| compound | symmetry | system | method | remark | result |
|---|---|---|---|---|---|
| Cu (copper) | No. 225 | Si adatom on the (111) surface, unreconstructed stepped (332) surface, 11.7 Å wide terraces, close-packed B steps with triangular microfacets, one Si at the terrace center every 7.6 Å parallel to the step, each bound to 3 terrace Cu | PBEsol | - | Δz above the unrelaxed top layer of the terrace 1.62 Å; d_min(Si-Cu) 2.23 Å |
| B substituting for Si at the Σ5 (310)[001] symmetric tilt grain boundary in diamond-cubic Si | - | q = 0, areal solute density of 1 per 0.94 nm² | r2SCAN | not checked against measurements; a carrier is delocalized, so it depends on the cell's size | E_seg at the most favorable segregation site, relative to a substitutional site in bulk Si (negative if bound) -0.12 eV |
| NbAs | I41md | free-standing 2.95 nm thick (001) film, 20 atomic layers, unlike faces with the top one Nb-terminated, with 8.3 N atoms/nm² adsorbed in an ordered layer on the top face, 300 K, current along the less conductive in-plane <100> axis | r2SCAN | not checked against measurements | ballistic Landauer conductance per unit width at μ − E_F = -0.2 eV 11.7 G₀/nm; ballistic Landauer conductance per unit width at μ − E_F = -0.1 eV 10.4 G₀/nm; ballistic Landauer conductance per unit width at μ − E_F = +0.1 eV 5.29 G₀/nm; ballistic Landauer conductance per unit width at μ − E_F = +0.2 eV 4.74 G₀/nm |
| amorphous InGaO_x (In/Ga = 1/5) | - | O atom (neighbours Ga at 1.86 Å (which has 4 O), Ga at 1.90 Å (4 O), In at 2.09 Å (5 O); 2.36 Å from the defect) at an O vacancy holding one H (charge +1; as H on metal; the missing O was bonded to 1 In and 2 Ga; nearest metals Ga at 1.7 Å, In at 2.1 Å, Ga at 2.3 Å, Ga at 3.2 Å and Ga at 3.4 Å) | r2SCAN | such values missed their lab check; a learned potential made the glass | C_Q (e²qQ/h) of ¹⁷O 6.33 MHz; asymmetry parameter η of the electric field gradient tensor 0.29 |
| RhSi | Pnma | free-standing 1.91 nm thick (001) film, 24 atomic layers, both faces Si-terminated and cut 0.93 Å above the next Rh layer, 300 K, current along [010] | RPBE on rescaled r²SCAN geometries | not checked against measurements | ballistic Landauer conductance per unit width at μ − E_F = -0.2 eV 8.84 G₀/nm; ballistic Landauer conductance per unit width at μ − E_F = -0.1 eV 7.50 G₀/nm; ballistic Landauer conductance per unit width at μ − E_F = +0.1 eV 12.6 G₀/nm; ballistic Landauer conductance per unit width at μ − E_F = +0.2 eV 14.5 G₀/nm |
| (101)-oriented alpha-cristobalite SiO2 with 4.9 Q3 Si-OH surface sites per nm² | - | gain peak (mostly the O-H stretch of OH bonded to Si) in the infrared difference spectrum (after less before, reacting groups only, field normal to the surface, 20 cm-1 line width) of the step Y-O-H* + HfCl4 → Y-O-HfCl3* + HCl (earlier: YCp3 binds at O-H and loses Cp as CpH, then H2O replaces the grafted group's Cp with OH, releasing CpH (twice)), 1.6 nm² supercell | r²SCAN+rVV10 | such values missed their lab check in r2SCAN+rVV10; one OH had gained or lost an atom beforehand, which the equation doesn't show; noisy force constants; the product may have lower forms | harmonic frequency ω 3851 cm^-1 |
| interfacial nitrogen interstitial in coincidence-matched CoSi2(111)/3C-SiC(111) with Si termination on both slabs | - | one solute per 1.10 nm² of interface, lattice-matched at 9:13 surface cells with a 13.9° twist, mismatch strain of 1.5% and 1.5% taken up by SiC | RPBE | not checked against measurements; an idealized interface, with no sites tried inside the SiC | segregation energy from its most stable form, which pushes one Co off its site into an interstice, in bulk CoSi2 (negative if bound) (most stable site) -1.82 eV |
| wurtzite-phase ZnO(10-10) carrying 3.0 terminal OH/nm², 3.0 bridging OH/nm² and 3.0 H2O/nm² | - | reaction O-H* + Si2Cl6 → O-Si(SiCl3)Cl2* + HCl (first ligand exchange; SiCl3 = trichlorosilyl), surface cell area 1.34 nm² | ωB97M-V//r²SCAN+rVV10 | r2SCAN+rVV10 missed its lab check on barriers; a barrierless path may exist; a lower path may exist | apparent activation energy (TS relative to the separated reactants) -0.39 eV; reverse activation barrier with an intermediate as starting state 0.86 eV; maximum uphill energy along the full pathway through desorption, from any state to any later one 0.35 eV |
| amorphous InZnO_x (In/Zn = 1/3) | - | O atom (bonded to 2 In and 2 Zn; 2.97 Å from the defect) at an O vacancy holding one H (charge -1; as H on metal; the missing O was bonded to 1 In and 3 Zn; nearest metals In at 1.5 Å, Zn at 1.8 Å, Zn at 1.9 Å, Zn at 2.2 Å and In at 3.3 Å) | LAK on r²SCAN geometries | such values missed their lab check; a learned potential made the glass; it may ionize in a larger cell; metals trap two of the electrons, and in HSE06 such forms are almost never as stable as charge +1 | C_Q (e²qQ/h) of ¹⁷O 2.31 MHz |
| zincblende SiGe | - | V_Ge–C_Si complex, chemically ordered alloy, total spin moment of 1 μ_B in the -1 charge state and 0 μ_B in the -2 charge state | DD-r²SCAN + one-dimensional multiphonon theory with HSE06 coupling | the same atoms are lower as another defect; such values missed their lab check badly, and real capture can be far faster | direct MPE electron capture cross section at 300 K (initial charge -1) 4.6e-16 cm² |
| ZnTe (F-43m) at a substitutional I doping level of 5.6×10²⁰ cm⁻³ (Te-site dopant fraction x = 3.12%) | - | periodically repeated neutral impurity, at the pure host's r2SCAN+rVV10 lattice constants, SOC not included | HSE06 on r²SCAN geometries | not checked against measurements | ΔE_VBM (doped minus undoped, host cores aligned) -0.063 eV; valence-band-edge spectral weight after doping 98 %; iodine character of the valence band edge 1.0 %; CBM shift upon doping, with host-core alignment -0.079 eV; spectral weight retained by the conduction band edge 97 %; I contribution to the conduction band minimum 1.9 % |
| Ru1 Ti1 | No. 221 | N hopping between interstitial positions, N2 atmosphere at 1 bar, treated as a dilute solid solution with no compound precipitation | r²SCAN + harmonic transition-state theory | not checked against measurements; beyond the dilute limit, so only a formal value | log10 permeability in atoms/(m·s) at 100 °C -6.4 |
| 4H-SiC(000-1), with one H on each top C atom | - | etch step (*Si)CH3 + H(g) → *Si• + CH4(g) (H• breaking the last C-Si back bond, from the C side; once the site has reacted with 2 H2), 0.98 nm² cell | r²SCAN+rVV10 | not checked against measurements; may include the relief of strain in an etched pit; on the hexagonally stacked one of this polytype's two terraces | E(separated products) − E(separated reactants) -2.61 eV; energy change on forming the adsorbed products from the separated reactants -2.78 eV; desorption energy of the gas-phase product 0.16 eV |
| hydroxyl-terminated α-Al2O3(0001) (15.3 μ-OH/nm²) | - | band of the symmetric Si-C stretch of CH3 bonded to Si (one mode per cell) at the reacting site after the step O-H* + O-SiMe2(NMe2)* → (O)2SiMe2* + HNMe2 (earlier: SiMe2(NMe2)2 binds at O-H and loses NMe2 as HNMe2), 1.4 nm² supercell | PBEsol | the product may have lower forms | bond length averaged over the stretching bonds 1.882 Å |
| ZnO (P63mc) at a doping level of 1.2×10²¹ cm⁻³ (2.78% substitution of Zn by As) | - | neutral-dopant supercell, cell held at the pristine r2SCAN lattice, mirror-only site symmetry, spin-orbit coupling omitted | LAK on r²SCAN geometries | not checked against measurements; another form is close in energy, and other methods may prefer it | ΔE_VBM (doped minus undoped, host cores aligned) -0.001 eV; valence-band-edge spectral weight after doping 81 %; arsenic character of the valence band edge 0.1 %; CBM shift upon doping, with host-core alignment 0.260 eV; spectral weight retained by the conduction band edge 79 %; As contribution to the conduction band minimum 5.9 % |
| the aqueous oxidation of the Ge-Si bond of GeH2(OH)-SiH3 (a cluster model of SiGe) by ClO⁻ | - | 3 further explicit waters, etchant at 1 mol/L, multistep oxidation | DLPNO-CCSD(T)/CBS//B3LYP-D4 plus ωB97M-V/SMD solvation | this method missed its lab check | G(reactant complex) − G(separated reactants) at 25 °C 24.9 kJ mol⁻¹; ΔG_IM relative to the sum of the isolated reactants (adduct intermediate, T = 25 °C) 41.7 kJ mol⁻¹; Gibbs energy of the second transition state relative to the separated reactants, Si–O forms, Ge–Si breaks and O–Cl breaks, 25 °C 51.9 kJ mol⁻¹; free energy of the product complex with respect to the isolated reactants at 25 °C -411.5 kJ mol⁻¹ |
| romarchite (tin monoxide) | - | H_i–Na_Sn complex, charge 0, C1 symmetry, atom: the defect's Na, with 4 O and 1 H as neighbours | r2SCAN | - | maximum eigenvalue of the atom's 3×3 on-site Hessian block (all other atoms frozen) 6.41 eV/Å²; second-largest eigenvalue of the single-atom Hessian (all other atoms frozen) 3.25 eV/Å²; smallest eigenvalue of the on-site force-constant matrix with all other atoms held fixed 2.27 eV/Å² |
| vitreous LaAlO3 | - | reaction Al-O + HF → Al-F + H-O of one molecule with one Al-O bond, at one 1.76 Å bond picked for a low product, with the attacked Al bonded to 4 O, and the leaving O to 2 Al and 1 La at angles of 95° and 121° to the bond, before the molecule comes | r²SCAN+rVV10 | a learned potential made the glass | Bader charge on the attacked Al atom 2.46 e; Bader charge q(O) of the leaving atom -1.63 e |
| amorphous In-Ga-Zn oxide (In:Ga:Zn = 3:2:1) | - | H atom (neighbours Ga at 1.63 Å (which has 4 O), In at 1.96 Å (5 O); nearest O at 2.53 and 2.58 Å) at an O vacancy holding one H (charge +1; as H on metal; the missing O was bonded to 1 In, 2 Ga and 1 Zn; nearest metals Ga at 1.8 Å, In at 2.0 Å, Ga at 2.6 Å, Zn at 3.1 Å and Ga at 3.2 Å) | r2SCAN | such values missed their lab check, which had only other elements; a learned potential made the glass | ²H quadrupole coupling C_Q (eQV_zz/h) 0.069 MHz; asymmetry parameter η of the electric field gradient tensor 0.26 |
| monoclinic hafnium oxide | No. 14 | Zr_Hf–Y_Hf complex, charge +1, spin 1, about C1 symmetry, nucleus: Y with 7 O at 2.16 to 2.37 Å, part of the defect, 2.37 Å from the atom with the most spin | HSE06 | the isotropic part lacks core polarization | ⁸⁹Y principal hyperfine coupling constant (smallest in magnitude) 1.92 MHz; intermediate-magnitude principal component of A(⁸⁹Y) 2.25 MHz; ⁸⁹Y principal hyperfine coupling constant (largest in magnitude) 2.70 MHz |
| C (carbon) | No. 227 | Si_C–B_C complex, charge 0, spin 1/2, about C3v symmetry, nucleus: C with 4 C at 1.53 to 1.54 Å, 4.8 Å from the atom with the most spin, mean of 3 alike | HSE06 | - | ¹³C hyperfine A-tensor eigenvalue closest to zero 2.24 MHz; intermediate-magnitude principal value of the ¹³C hyperfine tensor 2.28 MHz; largest-magnitude principal component of the carbon-13 HFC tensor 5.07 MHz; core polarisation term of the ¹³C isotropic HFCC -0.85 MHz |
| Ge(001)-(2×1) with all other surface sites capped by Cl | - | reaction SiH3CH3(g) → SiH3* + CH3* (dissociative adsorption) at the two atoms of one dimer (bare Ge and bare Ge), surface cell area 2.56 nm² | HSE06-D3(BJ)//r²SCAN+rVV10 with a ωB97M-V cluster correction | r2SCAN+rVV10 missed its lab check on barriers; a higher saddle may lie on the way | forward reaction barrier from the adsorbed state 1.78 eV; apparent activation energy (TS relative to the separated reactants) 0.78 eV; energy barrier of the reverse step 2.65 eV |
| the reaction Ru(dmbd)(CO)3(g) + AlH(CH3)2(g) → RuAl(s) + 25/14 CHCCCH(g) + 3 CO(g) + 5 H2(g) + 6/7 CH4(g) | - | dmbd: 2,3-dimethylbutadiene | ωB97M(2) with measured sublimation enthalpies and rev-vdW-DF2's formation energy of the solid | the same calculation in ωB97M-V missed its lab check | reaction enthalpy ΔH at T = 298 K 8.74 eV |
| a-Al2O3/β-Ga2O3(-201) | - | O atom (bonded to 3 Ga at 1.88 to 1.97 Å; 4.8 Å from the defect's centre; 1.4 Å into the β-Ga2O3 from the interface) at an O vacancy (charge 0; 6.0 Å into the β-Ga2O3 from the interface) in a stack | HSE06 ΔSCF | atoms' shifts narrowly missed their lab check; one small model of the interface; the glass has partly ordered | O 1s core-level shift relative to the mean line in defect-free β-Ga2O3 -0.51 eV |